First-principles data

orthorhombic BeCd3TeS3 [Amm2, #38] by HSE06+BSE => median of the energy distribution of optical transitions 5.154 eV
hexagonal Li3N [P6/mmm, #191] by mTASK => median of the energy distribution of optical transitions 4.896 eV
rhombohedral TlRbSn2O3 [R-3m, #166], on the lattice of CsRbSn2O3 by PBEsol => median of the energy distribution of optical transitions 3.477 eV
triclinic Te2O3F2 [P-1, #2], +2.4% uniaxial strain along [100] by r2SCAN+D3(BJ) => median of the energy distribution of optical transitions 7.401 eV, E(ε) − E(0) 0.537 meV atom⁻¹, applied uniaxial stress (σ > 0 for tension) 0.741 GPa
2H-WTe2 [P63/mmc], at 3 GPa by TM => median of the energy distribution of optical transitions 3.398 eV
rhombohedral BaHfS3 [R-3, #148] by PBEsol => median of the energy distribution of optical transitions 5.273 eV
orthorhombic PbSe2 [Pbcn, #60] by r2SCAN => median of the energy distribution of optical transitions 2.771 eV
rhombohedral NaBe2Zn2P3 [R-3m, #166], R-3m order with 100% unlike pairs by HSE06 => median of the energy distribution of optical transitions 5.272 eV, relative energy vs. the R-3m ordering with 67% heteroatomic pairs -23.96 meV atom⁻¹
orthorhombic AlBiTe [Pnma, #62] by r2SCAN => median of the energy distribution of optical transitions 3.620 eV
monoclinic InBiSb2S3Te3 [Cm, #8], Cm order with 67% unlike pairs by r2SCAN+D3(BJ) => median of the energy distribution of optical transitions 2.315 eV, ΔE relative to the Pm configuration -3.396 meV atom⁻¹
monoclinic MgCdAgInS4 [Cm, #8], +5.4% shear strain between [001] and [010] by PBEsol => median of the energy distribution of optical transitions 5.140 eV, E(ε) − E(0) 3.444 meV atom⁻¹, shearing stress 0.859 GPa
orthorhombic CuAlS2 [Pmn21, #31] by r2SCAN => median of the energy distribution of optical transitions 6.136 eV, ΔE relative to the I-42d configuration 102.5 meV atom⁻¹
orthorhombic SbF3 [Ama2, #40] by G0W0+BSE => median of the energy distribution of optical transitions 7.412 eV
scheelite-type HfGeO4, +2.4% biaxial strain in the (110) plane by MN12-L => median of the energy distribution of optical transitions 10.30 eV
tetragonal CdAs2 [I4122, #98], +2% biaxial strain in the (110) plane by HSE06+BSE => median of the energy distribution of optical transitions 3.142 eV
tetragonal ordered In0.2Al0.8As0.8Sb0.2 [I-4m2, #119], at 4 GPa by PBEsol => median of the energy distribution of optical transitions 4.059 eV
monoclinic ordered Mg0.5Hg0.25Zn0.25S [Cm, #8], +3% biaxial strain in the (010) plane by WC => median of the energy distribution of optical transitions 5.514 eV
orthorhombic BaCu2Se2 [Pnma, #62], -1.5% biaxial strain in the (001) plane by r2SCAN => median of the energy distribution of optical transitions 4.307 eV, E(ε) − E(0) 4.000 meV atom⁻¹, mean in-plane stress σ∥ (positive = tensile) -1.910 GPa
cubic As4SiS8 [F-43m, #216], at 4.5 GPa by HSE06+BSE => median of the energy distribution of optical transitions 4.109 eV
trigonal InAl5As4P2 [P3m1, #156] by WC => median of the energy distribution of optical transitions 4.223 eV
tetragonal ordered CdS0.8Se0.2 [I4/m, #87] by mBJ => median of the energy distribution of optical transitions 5.539 eV
rhombohedral Ca3Sn2GeF18 [R32, #155] by r2SCAN => median of the energy distribution of optical transitions 14.23 eV
orthorhombic ordered Mg0.2Cd0.4Zn0.4O [F222, #22] by PBEsol => median of the energy distribution of optical transitions 3.867 eV
wurtzite GaAs by HSE06+BSE => median of the energy distribution of optical transitions 3.789 eV
trigonal ordered Mg0.5Zn0.5SiO3 [P3m1, #156], on the lattice of CdZnSi2O6 by r2SCAN => median of the energy distribution of optical transitions 9.987 eV
chalcopyrite CdGeP2 [I-42d, #122], +1.6% biaxial strain in the (110) plane by r2SCAN => median of the energy distribution of optical transitions 3.955 eV, E(ε) − E(0) 4.969 meV atom⁻¹, mean in-plane stress σ∥ (positive = tensile) 2.247 GPa
cubic Lu2Pt2O7 [Fd-3m, #227], -3.6% biaxial strain in the (111) plane by mTASK => median of the energy distribution of optical transitions 6.470 eV
CS2 [Cmce], at 0.5 GPa by HSE06+BSE => median of the energy distribution of optical transitions 7.018 eV
γ-Si3N4 [Fd-3m, #227] by PBEsol => median of the energy distribution of optical transitions 9.956 eV
tetragonal Bi2O2Se [I4/mmm, #139] by DD-r2SCANH => median of the energy distribution of optical transitions 4.483 eV
orthorhombic ZrSeTe [I212121, #24] by r2SCAN => median of the energy distribution of optical transitions 3.830 eV
tetragonal Au2GaAsSe4 [I-4, #82] by r2SCAN => median of the energy distribution of optical transitions 2.273 eV